Crystal  Symmetry  System  Method  Remark  Result  expt.
Cd2Zn2Hg2S3Se3  P1  P1 order with 56% unlike pairs  HSE06  doubtful: it includes the strain energy of another functional's geometry  energy relative to the Cm order -0.082 meV/atom  -
HfTi2Se6  C2/m  -2.4% biaxial strain in the (001) plane, other dimensions held  MACE-MPA-0 (machine-learned potential)  -  energy relative to the unstrained cell 9.782 meV/atom; mean in-plane stress, positive in tension -2.841 GPa  -
CaTlO3  Pm-3m, no. 221  -  PBEsol  -  formation energy -1.2 eV per atom  -
CsCuCoS2  I-4m2  -  optB86b-vdW  -  magnetic moment 0.5 μB per atom  -
Mn2Pt3Ni3  Cm, no. 8  -  r²SCAN  not the ground state  density of states within about 0.2 eV of the Fermi level 0.619 states/eV per atom; spin polarisation near the Fermi level -38.17 %; largest spin moment on one atom 3.763 μB  -
Ti3Ru2Ga3  P-62m, no. 189  -  r²SCAN  -  lattice constant a 6.887 Å; lattice constant c 3.038 Å; density 7.383 g/cm³; mean distance to the nearest neighbour 2.627 Å  -
WNb2S3Se3  P3m1, no. 156  -  HSE06+D3(BJ)  doubtful: it includes the strain energy of another functional's geometry  formation energy -0.8 eV per atom  -
ScAlBr6  Fm-3m, no. 225  -  DD-r2SCANH  -  calculated smallest direct gap 3.406 eV  -
Y7Ir2Te2  Imm2  +1% biaxial strain in the (010) plane  r²SCAN  -  longest distance from Ir to its first shell of neighbours 3.119 Å; strain normal to the (010) plane -0.881 %  -
NiCu2  P-3m1, no. 164  -  mBEEF  -  volume 11 Å³ per atom  -
Hg2Zn5S4Se3  R3m, no. 160  -  PET-OMAD-S (machine-learned potential)  -  lowest optical phonon at the zone centre (negative if imaginary) 20.96 cm⁻¹  -
Sc2TaMn3  P4/mmm, no. 123  -  PBEsol  -  volume 15 Å³ per atom  -
Sr2Ca3Ni2  C2/m  -  PET-OMat-S (machine-learned potential)  without LO-TO splitting  highest zone-center phonon 190 cm⁻¹  -
PbGeO3  Pmmn  -  r2SCANh  -  calculated band gap 3.6 eV  PbGeO3 (phase not stated): optical gap = 3.94 eV (powder, nanostructure, flower-like microstructures of nanorods 100-300 nm wide, optical absorption edge)
Sr2RuFeO6  C2/m, no. 12  -  r²SCAN  -  density of states within about 0.2 eV of the Fermi level 0.202 states/eV per atom; spin polarisation near the Fermi level 21.95 %; largest spin moment on one atom 3.811 μB  -
Ni3AgCu2Al2  R3m  -  MACE-MPA-0 (machine-learned potential)  -  formation energy -0.2 eV per atom  -